{"compound": "Cr adatom on free-standing 1L 1H-MoSe2 with a MoSe6 nanopore (one Mo and all six Se bonded to it absent)", "method": "RPBE on r2SCAN+rVV10 geometries", "remark": "the same calculation in r2SCAN+rVV10 missed its lab check; the empty opening is metastable", "energy of the transition state for crossing the sheet, with the free atom as zero [eV]": -4.10, "energy difference between the penetration transition state and an adatom on the pristine sheet, positive if the transition state is higher [eV]": -3.45}
{"compound": "one rhodium atom on free-standing graphene with a six-atom hole (one ring) whose 6 rim atoms each carry one fluorine atom", "method": "r2SCAN+rVV10", "remark": "this method missed its lab check", "energy of the transition state for crossing the sheet, with the free atom as zero [eV]": -0.26, "E_f of the penetration transition state (μ_Rh = bulk Rh) [eV]": 5.52, "energy difference between the penetration transition state and an adatom on the pristine sheet, positive if the transition state is higher [eV]": 1.13}
{"compound": "one Ta atom on free-standing monolayer 1T-PtS2 with two S vacancies, one in each face and as close as they can be", "method": "HSE06+rVV10 on r2SCAN+rVV10 geometries", "remark": "the same calculation in r2SCAN+rVV10 missed its lab check; may not be converged; the empty opening is metastable", "energy of the transition state for crossing the sheet, with the free atom as zero [eV]": -6.83}
{"compound": "one Ni atom on free-standing monolayer 1T-PtSe2 with one Pt vacancy", "method": "r2SCAN+rVV10", "remark": "this method missed its lab check", "energy of the transition state for crossing the sheet, with the free atom as zero [eV]": -3.40, "E_f of the penetration transition state (μ_Ni = bulk Ni) [eV]": 1.45}
{"compound": "one Mo atom on free-standing monolayer 1H-MoS2 with Nb in place of one Mo", "method": "rev-vdW-DF2 on r2SCAN+rVV10 geometries", "remark": "the same calculation in r2SCAN+rVV10 missed its lab check", "energy of the transition state for crossing the sheet, with the free atom as zero [eV]": -0.67, "energy difference between the penetration transition state and an adatom on the pristine sheet, positive if the transition state is higher [eV]": 1.04}
{"compound": "Ti adatom on free-standing 1L 1H-WSe2 with a WSe6 nanopore (one W and all six Se bonded to it absent)", "method": "rev-vdW-DF2 on r2SCAN+rVV10 geometries", "remark": "the same calculation in r2SCAN+rVV10 missed its lab check; may not be converged; includes a lasting relaxation of the sheet; the empty opening is metastable", "energy of the transition state for crossing the sheet, with the free atom as zero [eV]": -7.05, "energy difference between the penetration transition state and an adatom on the pristine sheet, positive if the transition state is higher [eV]": -5.30}
{"compound": "single Cr atom on freestanding 1H-WS2 monolayer with two adjacent S column vacancies (four S atoms missing)", "method": "rev-vdW-DF2 on r2SCAN+rVV10 geometries", "remark": "the same calculation in r2SCAN+rVV10 missed its lab check; a lower path may be missing", "energy of the transition state for crossing the sheet, with the free atom as zero [eV]": -1.18, "energy difference between the penetration transition state and an adatom on the pristine sheet, positive if the transition state is higher [eV]": -0.11}
{"compound": "one Mn atom on free-standing monolayer 1H-MoSe2 with a vacancy of one Mo and three of its Se neighbours (cut from the upper face)", "method": "HSE06+rVV10 on r2SCAN+rVV10 geometries", "remark": "the same calculation in r2SCAN+rVV10 missed its lab check; the top is a crossing of two electronic states", "energy of the transition state for crossing the sheet, with the free atom as zero [eV]": -3.67, "energy difference between the penetration transition state and an adatom on the pristine sheet, positive if the transition state is higher [eV]": -2.99}
{"compound": "single Ti atom on suspended single-layer 1T-HfS2 with one V_S in the top face", "method": "RPBE on r2SCAN+rVV10 geometries", "remark": "the same calculation in r2SCAN+rVV10 missed its lab check; may not be converged", "energy of the transition state for crossing the sheet, with the free atom as zero [eV]": -1.88, "energy difference between the penetration transition state and an adatom on the pristine sheet, positive if the transition state is higher [eV]": 2.18}
{"compound": "lone tungsten atom on a free-standing one-layer 1T-SnS2 membrane with two S vacancies, one in each face and as near each other as possible", "method": "r2SCAN+rVV10", "remark": "this method missed its lab check", "energy of the transition state for crossing the sheet, with the free atom as zero [eV]": -5.14, "E_f of the penetration transition state (μ_W = bulk W) [eV]": 3.22, "energy difference between the penetration transition state and an adatom on the pristine sheet, positive if the transition state is higher [eV]": -0.08}
{"compound": "single Re atom on suspended single-layer 1T-PtSe2 with one V_Se in the top face", "method": "RPBE on r2SCAN+rVV10 geometries", "remark": "the same calculation in r2SCAN+rVV10 missed its lab check; a second code binds it more weakly", "energy of the transition state for crossing the sheet, with the free atom as zero [eV]": -2.62}
{"compound": "Cu adatom on a free-standing 1H-MoTe2 monolayer containing a single top-layer Te vacancy", "method": "HSE06+rVV10 on r2SCAN+rVV10 geometries", "remark": "the same calculation in r2SCAN+rVV10 missed its lab check; the highest hop lies on one face, not in the crossing", "energy of the transition state for crossing the sheet, with the free atom as zero [eV]": -1.67, "energy difference between the penetration transition state and an adatom on the pristine sheet, positive if the transition state is higher [eV]": -0.17}
{"compound": "single F atom on a pristine freestanding h-BN monolayer", "method": "r2SCAN+rVV10", "remark": "r2SCAN+rVV10 missed the one such barrier measured; bonds of the sheet break open", "energy at the translocation transition state referenced to the gas-phase atom [eV]": 3.69, "energy relative to ½ F2 (at the transition state for passing through) [eV]": 4.53}
{"compound": "one hafnium atom on free-standing monolayer 1H-MoS2 with oxygen in place of one sulfur of the upper face", "method": "RPBE on r2SCAN+rVV10 geometries", "remark": "the same calculation in r2SCAN+rVV10 missed its lab check", "energy of the transition state for crossing the sheet, with the free atom as zero [eV]": -0.29, "energy difference between the penetration transition state and an adatom on the pristine sheet, positive if the transition state is higher [eV]": 1.64}
{"compound": "one iron atom on free-standing monolayer 1H-TaS2 with oxygen in place of one sulfur of the upper face", "method": "r2SCAN+rVV10 on rev-vdW-DF2 geometries", "remark": "this method missed its lab check; the path crosses beside the opening; noisy, as this method makes the sheet falsely magnetic", "energy of the transition state for crossing the sheet, with the free atom as zero [eV]": -1.40, "energy difference between the penetration transition state and an adatom on the pristine sheet, positive if the transition state is higher [eV]": 2.56}
{"compound": "one Cr atom on free-standing monolayer 1H-MoS2 with O substituting both S atoms of one column", "method": "HSE06+rVV10 on r2SCAN+rVV10 geometries", "remark": "the same calculation in r2SCAN+rVV10 missed its lab check; the path crosses beside the opening", "energy of the transition state for crossing the sheet, with the free atom as zero [eV]": 2.07, "energy difference between the penetration transition state and an adatom on the pristine sheet, positive if the transition state is higher [eV]": 3.28}